[PBEsol on r2SCAN geometries] TaSi2 (space group P6_222, #180), Rh_Ta center (remark: not checked against measurements): heat of solution of rhodium (references: bulk Rh and bulk Ta) = 0.91 eV
[r2SCAN+rVV10 on rescaled r2SCAN geometries] RhAl (space group Pm-3m, #221), V_Rh–P complex, P with 8 Al and 6 Rh neighbors, including Rh vacancy formation, chemical potentials from gaseous P2 for P and the pure element for Rh (remark: not checked against measurements): E_sol (no ZPE) = 2.67 eV, solution energy E_sol with r²SCAN ZPE = 2.68 eV
[RPBE on r2SCAN geometries] trigonal N1 Nb2 (space group P-31m, no. 162), Au incorporated on the N sublattice, most stable of the symmetry-inequivalent sites, chemical-potential limits from the pure elements or the onset of spontaneous vacancies, other compounds neglected (remark: not checked against measurements): Au impurity formation energy in the Nb-rich limit, referenced to bulk Au = 4.95 eV, Au impurity formation energy in the N-rich limit, referenced to bulk Au = 7.39 eV
[optB86b-vdW on r2SCAN geometries] Nb4N3 (space group I4/mmm, #139), Ni_i center (remark: not checked against measurements): Ni defect formation energy (reference: elemental bulk Ni) = 1.85 eV
[RPBE on r2SCAN geometries] NbSi2 (space group P6_222, #180), Na_i center (remark: not checked against measurements; it pushes an atom of Si off its site): Na defect formation energy (reference: elemental bulk Na) = 6.10 eV
[r2SCAN+rVV10 on rescaled r2SCAN geometries] MoP (space group P-6m2, #187), Cl_i center, lowest-energy site, Cl coordinated by 3 Mo and 6 P, Cl from HCl with H2 as by-product (remark: not checked against measurements): E_sol (no ZPE) = 7.26 eV, solution energy E_sol with r²SCAN ZPE = 7.29 eV
[PBEsol on r2SCAN geometries] Ga atom inserted into amorphous Ru72B28, relaxation started from the biggest holes in the network, averaged over sites (remark: not checked against measurements; a learned potential made the glass): formation energy in the Ga-rich limit (bulk Ga reference) = 0.17 eV
[PBEsol on r2SCAN geometries] ZrSi2 (space group Cmcm), interstitial Ru (remark: not checked against measurements): Ru defect formation energy (reference: elemental bulk Ru) = -0.67 eV
[optB86b-vdW on r2SCAN geometries] IrSi (space group Pnma, #62), Au_i center (remark: not checked against measurements; it pushes an atom of Ir off its site): Au defect formation energy (reference: elemental bulk Au) = 2.51 eV
[optB86b-vdW on r2SCAN geometries] Ru2Al3 (space group I4/mmm), Rh on Ru's site, rich limits set by the pure elements or spontaneous vacancies, ignoring other compounds (remark: not checked against measurements): Rh impurity formation energy in the Ru-rich limit, referenced to bulk Rh = -0.78 eV, Rh impurity formation energy in the Al-rich limit, referenced to bulk Rh = -2.46 eV
[PBEsol on r2SCAN geometries] extra Sb atom in OSG (SiCOH) with a CH3:Si ratio of 1:3, q = +2, midgap Fermi level, mean over the most stable site in each supercell (remark: not checked against measurements; the glass is a bond-switching model): formation energy in the Sb-rich limit (bulk Sb reference) = 5.30 eV, incorporation energy relative to an isolated Sb atom = 2.20 eV
[PBEsol on rescaled r2SCAN geometries] TiC (space group Fm-3m, #225), V_C–He complex, He neighbors: 6 Ti + 12 C, incl. vacancy formation energy, μ(He) from He(g), μ(C) from elemental C (remark: not checked against measurements): E_sol (no ZPE) = 2.57 eV, solution energy E_sol with r²SCAN ZPE = 2.62 eV
[rev-vdW-DF2 on r2SCAN+rVV10 geometries] amorphous SnO2, one triplet O2 molecule, at one cell's lowest site, centred 2.67 Å from the nearest atom of the undisturbed glass, closest contact O to O 2.63 Å (remark: not checked against measurements; a learned potential made the glass; the search can miss sites where the gas takes an electron or reacts): binding energy of the dissolved species in the host (free gas as zero, negative if bound) = 0.01 eV
[PBEsol on r2SCAN geometries] ZrC (space group Fm-3m, #225), Ir_C center (remark: not checked against measurements): heat of solution of iridium (references: bulk Ir, diamond-phase carbon) = 5.12 eV
[RPBE on rescaled r2SCAN geometries] NbC (space group Fm-3m, #225), V_Nb–N complex, N neighboring 5 Nb, matrix C moved off the regular sites, counting the energy to form the vacancy, NH3 as N source and H2 as by-product, removed Nb sent to its elemental reservoir (remark: not checked against measurements; the defect's cell may have distorted, which slightly raises its energy): E_sol (no ZPE) = 5.48 eV, solution energy E_sol with r²SCAN ZPE = 5.06 eV
[RPBE on r2SCAN geometries] WSi2 (space group I4/mmm), Zr on Si's site (remark: not checked against measurements; may not be converged with the cell's size): heat of solution of zirconium (references: bulk Zr and bulk Si) = 2.20 eV
[PBEsol on r2SCAN geometries] an extra Be atom in organosilicate glass (SiCOH) with CH2 as a quarter of its bridges, charge 0, mean over cells' lowest sites (remark: not checked against measurements; the glass is a bond-switching model): formation energy in the Be-rich limit (bulk Be reference) = 1.00 eV, incorporation energy relative to an isolated Be atom = -2.98 eV
[RPBE on r2SCAN geometries] CoSi2 (space group Fm-3m, #225), Re_Co center, element-rich limits at μi = μi(pure element) or where a vacancy formation energy reaches zero, other compounds neglected (remark: not checked against measurements): Re impurity formation energy in the Co-rich limit, referenced to bulk Re = 2.25 eV, Re impurity formation energy in the Si-rich limit, referenced to bulk Re = 1.01 eV
[r2SCAN] Hf (space group P6_3/mmc, #194), B–vacancy complex, B coordinated by 6 Hf, vacancy formation energy included, B from B2H6 releasing H2 (remark: not checked against measurements; a site further from the vacancy may bind it more): E_sol (no ZPE) = 2.05 eV, solution energy E_sol including zero-point energy = 1.72 eV
[RPBE on rescaled r2SCAN geometries] Pd2Si (space group P-62m), He trapped at a vacancy of Pd, the lowest of the inequivalent Pd sites, He next to 5 Si and 12 Pd, including the vacancy's formation, He taken from He gas, removed Pd referred to the pure element (remark: not checked against measurements): E_sol (no ZPE) = 2.42 eV, solution energy E_sol with r²SCAN ZPE = 2.50 eV
[r2SCAN] AuAl2 (space group Fm-3m, #225), Ru_Al center, element-rich limits at μi = μi(pure element) or where a vacancy formation energy reaches zero, other compounds neglected (remark: not checked against measurements): Ru impurity formation energy in the Au-rich limit, referenced to bulk Ru = 1.48 eV, Ru impurity formation energy in the Al-rich limit, referenced to bulk Ru = 2.20 eV
[RPBE on r2SCAN geometries] Mg atom inserted into amorphous TaN, relaxation started from the biggest holes in the network, averaged over sites (remark: not checked against measurements; a learned potential made the glass; an estimate, as the glass settled further at some sites): formation energy in the Mg-rich limit (bulk Mg reference) = 0.55 eV
[r2SCAN] IrO2 (space group P4_2/mnm, #136), Mg_Ir center (remark: not checked against measurements): heat of solution of magnesium (references: bulk Mg and bulk Ir) = -3.88 eV
[RPBE on rescaled r2SCAN geometries] NiSi2 (space group Fm-3m, #225), F_i center, lowest-energy site, F coordinated by 8 Si and 6 Ni, relative to gas-phase F2 (remark: not checked against measurements): E_sol (no ZPE) = -0.04 eV, solution energy E_sol with r²SCAN ZPE = -0.03 eV
[r2SCAN] ZrB2 (space group P6/mmm), Y on Zr's site (remark: not checked against measurements; may not be converged with the cell's size): heat of solution of yttrium (references: bulk Y and bulk Zr) = 1.17 eV
[PBEsol on rescaled RPBE geometries] Co (space group Fm-3m), S trapped at a vacancy, ferromagnetic, S next to 12 Co, including the vacancy's formation, S taken from S2 gas (remark: not checked against measurements; it has a very soft mode at the vacancy, so its vibrations are rough): solution energy including RPBE zero-point energy = -0.61 eV
[PBEsol on rescaled r2SCAN geometries] TiB2 (space group P6/mmm), C trapped at a vacancy of B, C next to 3 B, including the vacancy's formation, C taken from CH4 with release of H2, removed B referred to the pure element (remark: not checked against measurements): E_sol (no ZPE) = 2.65 eV, solution energy E_sol with r²SCAN ZPE = 2.11 eV
[HSE06 on r2SCAN geometries] Zn atom inserted into amorphous MgSiO3, charge state 0, averaged over the lowest-energy site in each cell (remark: not checked against measurements; a learned potential made the glass): incorporation energy relative to an isolated Zn atom = 0.15 eV
[r2SCAN] Rh atom inserted into amorphous Hf2Si2O5N2, q = +2, midgap Fermi level, mean over the most stable site in each supercell (remark: not checked against measurements; a learned potential made the glass): formation energy in the Rh-rich limit (bulk Rh reference) = 2.87 eV, incorporation energy relative to an isolated Rh atom = -2.54 eV
[PBEsol on r2SCAN geometries] OsAl (space group Pm-3m), W on Os's site, rich limits set by the pure elements or spontaneous vacancies, ignoring other compounds (remark: not checked against measurements; may not be converged with the cell's size): W impurity formation energy in the Os-rich limit, referenced to bulk W = 1.11 eV, W impurity formation energy in the Al-rich limit, referenced to bulk W = 0.40 eV
[r2SCAN+rVV10 on r2SCAN geometries] Ru atom inserted into amorphous CaMgSi2O6, charge state 0, averaged over the lowest-energy site in each cell (remark: not checked against measurements; a learned potential made the glass): formation energy in the Ru-rich limit (bulk Ru reference) = 3.87 eV, incorporation energy relative to an isolated Ru atom = -2.80 eV
[r2SCAN+rVV10 on r2SCAN geometries] Cr atom inserted into amorphous Si3N4, q = +2, midgap Fermi level, mean over the most stable site in each supercell (remark: not checked against measurements; a learned potential made the glass; the guest binds to a flaw of the glass in some cells; the glass settled further in some cells): formation energy in the Cr-rich limit (bulk Cr reference) = 0.93 eV, incorporation energy relative to an isolated Cr atom = -2.81 eV